Computed values

According to DFT-r2SCAN, a (110) slab of NdPd2Ge (Pnma) has a surface energy of 1.21 J/m2.
According to the study of a defect (r²SCAN, against HSE06's band edges), interstitial C in Cu2HgSnTe4 (I-42m) has a defect's formation energy in mid-gap, under the growth that favours it of 4.54 eV and an interstitial's formation energy in mid-gap, from its element of 4.54 eV.